First-principles data

dichromium nitride in I41/amd / DFT-HSE06 (remark: doubtful: it includes the strain energy of another functional's geometry) / formation energy 0.47 eV atom⁻¹ [measured: Cr2N (P-31m): formation enthalpy = -25.6 kcal/mol (298 K)]
K2GeBr6 in I4/m / DFT-PBEsol / formation energy -1.22 eV atom⁻¹
PdHCl6 in C2/m / PET-MAD-S 1.6 (machine-learned potential) (remark: doubtful: it includes the strain energy of another functional's geometry) / formation energy -0.35 eV atom⁻¹
MgBe2Zn2S5 in R3m / DFT-HSE06 / formation energy -1.08 eV atom⁻¹
CdGePSb in Pc, P1 order with 50% unlike pairs / DFT (LDA) (remark: doubtful: it includes the strain energy of another functional's geometry) / formation energy 0.06 eV atom⁻¹
GaSH in P1 / rev-vdW-DF2 / formation energy -0.49 eV atom⁻¹
BeCu3Te4 in P-43m / N12 / formation energy -0.03 eV atom⁻¹
PtCdIn in P4/nmm / DFT-r2SCAN / formation energy -0.46 eV atom⁻¹
Be3HgZn3S7 in R3m / DFT-PBEsol / formation energy -0.77 eV atom⁻¹
HgP2 in P63/mmc / rev-vdW-DF2 / formation energy 0.02 eV atom⁻¹
In5GaP2As4 in P4mm / DFT-r2SCAN / formation energy -0.09 eV atom⁻¹
CoPt2PdSi4 in Pm / DFT-r2SCAN (remark: doubtful: it includes the strain energy of another functional's geometry) / formation energy -0.59 eV atom⁻¹
Hf5P4 in I4/m / PET-OMAD-S (machine-learned potential) / formation energy -1.01 eV atom⁻¹
Ba2Li4Sn2SeS5Te2 in Cm / PET-OMat-S+D3(BJ) (machine-learned potential) / formation energy -1.22 eV atom⁻¹
Lu3O in P6322 / DFT-r2SCAN / formation energy -1.49 eV atom⁻¹
Ba2AuP in R3m / r2SCAN+D4 / formation energy -1.00 eV atom⁻¹